{"compound": "CpH adsorbed on Al/Ni-terminated NiAl(110) precovered with 6.4 Al(CH3) per nm²", "system": "supercell area of 0.94 nm²", "method": "r²SCAN+rVV10//rev-vdW-DF2", "remark": "the same calculation in rev-vdW-DF2 missed its lab check on clean surfaces", "chemisorption or physisorption energy (negative if bound) [eV]": -0.29}
{"compound": "the gas-phase dissociation HfCp2Br2⁻ → HfCp2Br⁻ + Br", "method": "ωB97M-V//ωB97X-D3(BJ)", "remark": "not checked against measurements", "D(0 K) [eV]": 4.28}
{"compound": "gaseous RhCl3⁻", "system": "quartet, anion of: rhodium trichloride", "method": "r²SCAN-D4//ωB97X-D3(BJ)", "remark": "a ground state's spin is unsure", "ΔE_elec (doublet − quartet) [eV]": 0.09}
{"compound": "orthorhombic N₂OSi₂", "space_group": "Cmc2₁", "system": "(V_Si–V_O) defect complex, charge -1, spin 1/2, about C1 symmetry, nucleus: N with 2 Si at 1.69 Å, with the most spin", "method": "PBEsol on HSE06 geometries", "isotropic hyperfine parameter A_iso of ¹⁴N [MHz]": 38.1, "nitrogen-14 anisotropic hyperfine parameter (A∥ − a)/2 [MHz]": 28.8, "¹⁴N nuclear quadrupole coupling constant [MHz]": 3.79, "net spin within the atom's Voronoi cell [electrons]": 0.621}
{"compound": "wurtzite-structure Al₀.₆₇Sc₀.₃₃N with 6.25% anion-site occupancy by oxygen and 2.08% charge-compensating metal-site vacancies", "system": "zero pressure, one Al₃₁Sc₁₆N₄₅O₃ SQS", "method": "hybrid DFT (HSE06)", "ε_⊥^S (static, E ⊥ c)": 9.03, "static dielectric tensor component ε_33 at fixed strain": 12.46}
{"compound": "bond scission in adsorbed PH₂ yielding PH* + H* on the Ni/Si termination of NiSi(010) (Miller indices for b < a < c)", "method": "optB88-vdW//rev-vdW-DF2", "remark": "not checked against measurements", "energy of reaction with all species adsorbed separately [eV]": -0.57}
{"compound": "reaction [TiO(OH)₄]²⁻ + C₆H₆O₂ ⇌ [TiO(C₆H₄O₂)(OH)₂]²⁻ + 2 H₂O in aqueous solution", "system": "ligand, in any protonation state: catecholate", "method": "r²SCAN-D4/SMD//B3LYP-D4 with no outer waters", "remark": "not checked against measurements, and ωB97M-V/SMD's mean absolute error on binding constants is 8.1 log units", "decimal logarithm of the equilibrium constant K at 25 °C": 13.5}
{"compound": "cubic AlIr", "space_group": "Pm-3m", "system": "Nᵢ center", "method": "PBEsol + defect scattering theory", "remark": "not checked against measurements; may not be converged with the cell's size; spin-orbit coupling would change it", "dilute-limit defect resistivity per at.% [μΩ cm per at.%]": 41.1}
{"compound": "monoclinic ZrO2", "space_group": "P21/c", "system": "Os on Zr's site, net spin 0 μB at charge -2 and 1 μB at charge -3, in a metastable form at charge -2", "method": "hybrid DFT (HSE06)", "remark": "a lower electronic state was found; one charge is never the lowest (negative U); the host also self-traps holes; such barriers missed their lab check, and real ones can be far lower", "Marcus activation energy for hole capture by the defect in charge state -3 [eV]": 2.00}
{"compound": "C in place of Si at the coincidence phase boundary where Si-terminated CoSi₂(111) meets Si-terminated 3C-SiC(111)", "system": "areal solute density 1/1.10 nm⁻², commensurate 9:13 surface cells, θ = 13.9°, ε(SiC) = 1.5%, 1.5%", "method": "DFT (PBEsol)", "remark": "the same calculation in r2SCAN missed its lab check; an idealized interface, with no sites tried inside the SiC", "change in Griffith work of interfacial separation per solute atom (Rice-Wang, negative if embrittling), solute on the CoSi₂ fracture surface [eV]": 0.76}
{"compound": "gas-phase reaction Ba(dmap)2 + H2O → Ba(OH)(dmap) + Hdmap", "system": "dmap: 1-dimethylamino-2-propoxo", "method": "transition-state theory on ωB97M-V//PBE0-D3(BJ)", "remark": "not checked against measurements; the saddle lies below the separated products; the reactants first form a complex; the barrier from the reactants' complex may be much higher; at the collision or kT/h limit", "log10 of the pseudo-first-order rate coefficient (s⁻¹) at 400 °C under 100 Pa of the co-reactant": 6.9}
{"compound": "rhombohedral Cu₄NaSb₂", "space_group": "R-3m", "system": "r2SCAN lattice parameters and atomic positions", "method": "HSE06 + Boltzmann transport with a constant relaxation time", "remark": "the same calculation in r2SCAN missed its lab check on Hall coefficients for a constant mean free path; the mean Hall coefficient's sign depends on the scattering that is assumed; so anisotropic that a polycrystal's value can lie far from the mean; numerically unsure, as it hardly conducts in one direction", "ordinary R_H (B ∥ a, B → 0, 295 K) [×10⁻¹⁰ m³/C]": -0.257, "normal Hall coefficient at 295 K in a weak magnetic field parallel to c (negative for n-type conduction) [×10⁻¹⁰ m³/C]": 4.68, "295 K ordinary Hall coeff. (low field, avg. over directions, − for electrons, + for holes) [×10⁻¹⁰ m³/C]": 1.39}
{"compound": "vanadium on W's site in free-standing monolayer 2H-WTe₂", "method": "hybrid DFT (HSE06)", "most stable charge state for E_F at midgap [e]": -1, "highest stable charge state [e]": 0.00, "lowest accessible stable charge state q [e]": -1}
{"compound": "a-Si₃N₄ (NH₂: 4.3 nm⁻², NH: 4.3 nm⁻²) after Mo(cht)(CO)₃(g) → Mo(cht)(CO)₂(ads) + CO(g)", "system": "reaction Mo(cht)(CO)2* + H2 → Mo(cht)(CO)2(H2) (which leaves the surface), 10 Pa gas pressure, 1.16 nm² cell", "method": "transition-state theory on ωB97M-V//r²SCAN+rVV10", "remark": "not checked against measurements; a lower path may exist; its edge-sharing tetrahedra may be unusually reactive; one patch of a glass that a learned potential made; the slab has a lower form", "log₁₀ of the net reaction rate per surface site (s⁻¹) at 150 °C, side reactions ignored": -7.5, "log₁₀ of the net reaction rate per surface site (s⁻¹) at 250 °C, side reactions ignored": -5.3, "log₁₀ of the net reaction rate per surface site (s⁻¹) at 350 °C, side reactions ignored": -3.8, "log₁₀ of the net reaction rate per surface site (s⁻¹) at 450 °C, side reactions ignored": -2.7}
{"compound": "Si–O bond cleavage in Si(OH)F₂-OSiH₃ (SiO₂ cluster model) by acetic acid in aqueous solution", "system": "3 extra explicit H2O, [etchant] = 1 M, associative pathway", "method": "ωB97M-V/C-PCM//B3LYP-D4", "remark": "this method missed its lab check; the change with temperature is unreliable", "log10(k_Eyring/s⁻¹) per bond at 80 °C with 1 mol/L etchant": 0.2}
{"compound": "Cl-covered Si0.75Ge0.25(001)-2×1, strained to the lattice of Si (−1.0%)", "system": "reaction SiH4(g) + Cl* → H* + SiH3Cl(g) (exchange with a surface group; the two bonds swap partners) at a surface Si atom, 2.36 nm² cell", "method": "r²SCAN+rVV10", "remark": "not checked against measurements; includes a rearrangement after desorption; one random arrangement of the alloy", "overall activation energy, largest rise from any state to a later one, with desorption included [eV]": 1.53}
{"compound": "interstitial H near the interface of amorphous SiO2 on amorphous InGaZnO4 (model 2)", "system": "0.4 Å into the amorphous SiO2 from interface 2, bonded to 1 O at charge +1, bonded to 1 Zn at charge -1", "method": "hybrid DFT (HSE06)", "remark": "one site in one model; the H stays a proton, with its electrons on the stack's own atoms", "net magnetic moment (spin only) in charge state 0 [μB]": 1, "H–O bond length, the shortest bond of the H atom, in charge state 0 [Å]": 0.990, "intrinsic atomic orbital charge, H atom, q = 0 [e]": 0.30, "largest Hirshfeld atomic magnetic moment, on Zn, in charge state 0 [μB]": 0.49}
{"compound": "the gas-phase reaction Ir(EtCp)(cod) + H2O → Ir(OH)(cod) + EtCpH", "system": "cod: 1,5-cyclooctadiene", "method": "CCSD(T)//PBE0-D3(BJ)", "remark": "not checked against measurements", "ΔH(298 K) of reaction [kJ/mol]": 217.6}
{"compound": "polar orthorhombic (Pca21) HfO2 with Sn on 3.12% of the cation sites and uncompensated vacancies on 1.56% of the O sites", "system": "stress-free, one quasi-random Hf31SnO63 cell, uniform polarization reversal with the polar and spacer layers swapping roles", "method": "r²SCAN+rVV10", "remark": "not checked against measurements; another path to the same state is lower", "ΔE_sw (switching barrier) [meV per formula unit]": 90.7}
{"compound": "parallel bilayer of InSe with its upper layer shifted 5/12 of the cell's long diagonal from AbbA AbbA stacking", "system": "at +2% biaxial strain, sites lettered from the bottom, anions in capitals, AbbA BccB is at 1/3", "method": "r²SCAN+rVV10", "remark": "not checked against measurements", "E_rel (reference: AbbA BccB stacking) [meV per unit cell]": 12.52, "perpendicular distance between facing atomic planes of neighbouring layers [Å]": 3.162, "change in electrostatic potential from the bottom vacuum to the top vacuum [mV]": 6.9}
{"compound": "the gas-phase dissociative ionization e⁻ + SeF6 → SeF5 + F⁺ + 2 e⁻", "method": "B2GP-PLYP-D3(BJ)//ωB97X-D3(BJ)", "remark": "not checked against measurements", "thermodynamic threshold (T = 0 K) [eV]": 21.01}
{"compound": "alpha-W", "system": "(V_W–Ru_W) defect complex, in the energetically most favorable arrangement on its migration route", "method": "DFT (PBEsol)", "remark": "this method missed its lab check", "P_min, lowest principal value of the elastic dipole tensor P_ij (P > 0 for expansion) [eV]": -15.7, "middle principal value of the elastic dipole tensor P_ij (positive = expands the crystal) [eV]": -15.1, "highest principal component of the elastic dipole tensor, P_max (positive for expansion of the host) [eV]": -15.1}
{"compound": "Mo(110) with one in four surface atoms substituted by Mn", "method": "DFT (PBEsol)", "remark": "the added element's arrangement is assumed", "d-band center position of Mn in the first atomic layer, with E_F as zero [eV]": -0.44, "d-band center position of Mo in the first atomic layer, with E_F as zero [eV]": -0.19}
{"compound": "trimethyl(pyrrolidino)silane adsorbed on TiN(111), with a full layer of O in the places of the next N, and H on one O in three", "system": "coverage 1.08 per nm², reacted: SiC7H18N (with H from the surface, unbound)", "method": "vdW-DF2", "remark": "not checked against measurements; an idealized termination; other products may be lower", "reactive chemisorption energy, gas-phase reference (negative = exothermic) [eV]": -1.25}